DFT results

With HSE06+D3(BJ), we obtain for Te substituting for Se (site 2 of 3) in In2SeS [P3m1] (1 in 9) a substitution energy of 0.62 eV. With GGA-PBEsol, we obtain for Au3Ag3In2 (11-20) [P3m1] (7.4 Å thick film) a mean distance to the nearest neighbour of 2.784 Å, a distance between the film's outermost nuclei of 8.007 Å and a shortest distance between two atoms of 2.697 Å. Calculations on a neutral chlorine self-interstitial in SrBiO2Cl [P21/m] (30-site supercell) with OFR2 yield a net spin moment of the cell of 1 μB and a largest spin moment on one atom of 0.153 μB. Calculations on Mg2ZnO3 [Cmc21] with HSE yield an energy of formation of -2.36 eV per atom. With MACE-MPA-0 (machine-learned potential), we obtain for PbTi2SnO6 [Amm2] (remark: doubtful: it relaxed to a cell whose proportions differ from the given one's by over 8%) an energy of formation of -2.48 eV per atom. With r2SCAN+SOC, we obtain for the (110) surface of TaRhCuGa [F-43m] (10.8 Å film) a work function of 4.73 eV. Calculations on P substituting for C (next to 3 Ta and 3 W) in TaWMo2C4 [P3m1] (1 in 16) with GGA-PBEsol yield a density of states within about 0.4 eV of the Fermi level of 0.321 states/eV per atom. Calculations on the (001) surface of V [Pm-3n] (11.2 Å film) with r2SCAN+D3(BJ)-ATM yield a surface energy of 3.15 J/m². Measurements on V (bcc, Im-3m) find a mean surface energy of 2.5 J/m². Calculations on Y2PdSe [R-3m] with GGA-PBEsol yield a calculated band gap of 0.00 eV. With GGA-PBEsol, we obtain for Hf3WPd4Si4 [Pm] a density of states within about 0.4 eV of the Fermi level of 0.466 states/eV per atom and an energy of mixing from WPdSi and HfPdSi in the Pnma structure of 3.553 meV/atom. Calculations on bromine substituting for selenium in Hf6CoSe2 [P31m] (site fraction 1/6) with SevenNet-0 (machine-learned potential) yield a substitution energy of 1.95 eV. Calculations on tellurium substituting for hafnium in 1T-hafnium disulphide [P-3m1] (site fraction 1/9) with r²SCAN yield a calculated widest gap near the Fermi level of 1.556 eV and a calculated gap between filled and empty levels of 1.556 eV. When undoped HfS2 (P-3m1) is measured, the band gap is 1.9 eV. Calculations on hafnium substituting for tin in 4H-tin(IV) sulfide [P63mc] (with 25% hafnium) with r2SCAN+rVV10 yield a lattice constant a of 3.653 Å, a mean distance from the doped site to its 6 nearest neighbours of 2.547 Å and a change in volume per atom of -0.461 %. Calculations on BaTi4S8 [R-3m] with HSE12s yield an elastic constant C33 of 64.96 GPa, an elastic constant C44 of 15.80 GPa and a Poisson's ratio (Hill average) of 0.245. Calculations on yttrium substituting for lanthanum (site 1 of 4) in H-type lanthanum disilicate (site fraction 1/8) with HSE yield a calculated widest gap near the Fermi level of 6.694 eV and a calculated gap between filled and empty levels of 6.694 eV. Calculations on Zr3Ti2N5 (110) [I4/mmm] (8.9 Å thick film) with HSE yield a density of states within about 0.2 eV of the Fermi level of 0.301 states/eV per atom. Calculations on Ti3PdNi2 [P4/mmm] with vdW-DF2 (remark: doubtful: it includes the strain energy of another functional's geometry) yield an energy of formation of -0.36 eV per atom. Calculations on Mg substituting for V in VIr3 [Pm-3m] (1 in 8) with SOGGA yield a density of states within about 0.4 eV of the Fermi level of 0.615 states/eV per atom. Calculations on La6Al7 (10-11) [R-3m] (9.9 Å thick film) with HSE yield a density of states within about 0.2 eV of the Fermi level of 0.724 states/eV per atom. With r²SCAN, we obtain for the (11-20) surface of rhombohedral KO3I [R3m] (9.2 Å film) a mean distance to the nearest neighbour of 2.012 Å, a distance between the film's outermost nuclei of 8.168 Å and a shortest distance between two atoms of 1.799 Å. With DD-RSH-CAM, we obtain for nickel substituting for gallium in Ga2Al5P7 [Imm2] (site fraction 1/4) (remark: doubtful: the moment doesn't fit the electron count, so bands are partly filled on this k-mesh) a calculated widest gap near the Fermi level of 1.298 eV, a calculated gap between filled and empty levels of 0.000 eV, a net spin moment of the cell of 1.5 μB and a largest spin moment on one atom of 1.680 μB. Calculations on NaCrF6 (001) [Fm-3m] (4.1 Å thick film) with HSE yield an ionization potential of 10.06 eV. With GAM, we obtain for the (11-20) surface of ScTiSnN [P63mc] (7.9 Å film) a density of states within about 0.2 eV of the Fermi level of 0.627 states/eV per atom. With GGA-PBEsol, we obtain for a neutral arsenic monovacancy in In2PAs [P3m1] (36-site supercell) (remark: doubtful) a net spin moment of the cell of 0.213 μB and a largest spin moment on one atom of 0.011 μB. Calculations on a neutral Te vacancy (site 2 of 2) in Cd3S2Te [Cm] (36-atom cell, from the pure elements) with r²SCAN yield a defect formation energy of 2.43 eV. With PET-MAD-S 1.6 (machine-learned potential), we obtain for Mo5Al3 (001) [I4/mcm] (4.4 Å thick film) a surface energy of 2.32 J/m². Calculations on a neutral germanium antisite on the nickel site in Pt2Ni2GeSi [P4mm] (24-site supercell) with optB88-vdW yield a density of states within about 0.4 eV of the Fermi level of 0.411 states/eV per atom. Calculations on V2Mo13 (110) [P-1] (8.3 Å thick film) with HSE (remark: doubtful: it includes the strain energy of another functional's geometry) yield a surface energy of 3.68 J/m². Calculations on O substituting for N (site 1 of 3) in ScHf4N5 [C2/m] (1 in 15) with MACE-MPA-0 (machine-learned potential) yield a substitution energy of -1.03 eV. Calculations on a neutral scandium monovacancy (site 1 of 2) in La3ScO6 [R-3] (40-site supercell) with r²SCAN yield a mean outward shift of the defect site's first shell of neighbours of 0.267 Å and a largest shift of a host atom of 0.268 Å. With r2SCAN+D3(BJ), we obtain for a neutral molybdenum monovacancy (site 4 of 4) in Mo4S7Se [P3m1] (36-site supercell) (remark: doubtful: the moment doesn't fit the electron count, so bands are partly filled on this k-mesh) a net spin moment of the cell of 1.362 μB and a largest spin moment on one atom of 0.148 μB. With GGA-PBEsol, we obtain for YHfPt4Ga2 (11-20) [P-6m2] (10.7 Å thick film) a calculated band gap of 0.00 eV.